Task: estimate the r²SCAN result for Zr$_{3}$AgZn$_{2}$ (No. 123) (biaxially strained by +0.8% in the (001) plane).
Answer: lattice strain perpendicular to the (001) planes -1.203 %

Q: What does LDA give for Mg$_{2}$GaSn (No. 139)?
A: The lowest optical-branch frequency at the BZ center (negative for an imaginary mode) is 94.52 cm-1.